DFT results

Q: What does DFT (r2SCAN) give for Er3Ni13B2 (space group P6/mmm)?
A: The shear modulus is 86 GPa and the E-modulus is 222 GPa.

Task: estimate the r2SCAN+rVV10 result for ZnBeI4 (space group Pnma).
Answer: shear modulus 7 GPa and E-modulus 17 GPa

Task: estimate the r2SCAN+rVV10 result for cubic AlLa3Br3 (space group I4_132, no. 214).
Answer: shear modulus 17 GPa and E-modulus 42 GPa

Task: estimate the r2SCAN+U result for orthorhombic Mo3NaKO10 (space group Pnma, no. 62).
Answer: shear modulus 26 GPa and E-modulus 64 GPa

Task: estimate the DFT (r2SCAN) result for triclinic WFeCoCs3N4 (space group P-1, no. 2).
Answer: shear modulus 9 GPa and E-modulus 25 GPa

Task: estimate the r2SCAN+rVV10 result for monoclinic VNbO5 (space group P2_1/m, no. 11).
Answer: shear modulus 43 GPa and E-modulus 105 GPa

Q: What does DFT (r2SCAN) give for hexagonal Au4YCs (space group P6/mmm, no. 191)?
A: The shear modulus is 13 GPa and the E-modulus is 36 GPa.

Q: What does DFT (r2SCAN) give for monoclinic ZnNiLa (space group C2/m, no. 12)?
A: The shear modulus is 25 GPa and the E-modulus is 66 GPa.

Task: estimate the r2SCAN+rVV10 result for KIn3Te5 (space group P213).
Answer: shear modulus 13 GPa and E-modulus 33 GPa

Q: What does DFT (r2SCAN) give for trigonal Zn2LaBaSi2 (space group P-3m1, no. 164)?
A: The shear modulus is 45 GPa and the E-modulus is 110 GPa.

Q: What does r2SCAN+rVV10 give for tetragonal In4Se3S3 (space group I4_1md, no. 109)?
A: The shear modulus is 17 GPa and the E-modulus is 46 GPa.

Task: estimate the r2SCAN+rVV10 result for hexagonal Mo3Ni2O8 (space group P6_3mc, no. 186).
Answer: shear modulus 48 GPa and E-modulus 134 GPa

Task: estimate the r2SCAN+rVV10 result for CdZnSeS (space group Pna21).
Answer: shear modulus 22 GPa and E-modulus 60 GPa

Task: estimate the r2SCAN+rVV10 result for orthorhombic ZnCdAsI (space group Pna2_1, no. 33).
Answer: shear modulus 14 GPa and E-modulus 36 GPa

Q: What does DFT (r2SCAN) give for orthorhombic IrNa2N (space group Immm, no. 71)?
A: The shear modulus is 34 GPa and the E-modulus is 88 GPa.

Task: estimate the DFT (r2SCAN) result for trigonal PdZn28O30 (space group P3, no. 143).
Answer: shear modulus 39 GPa and E-modulus 107 GPa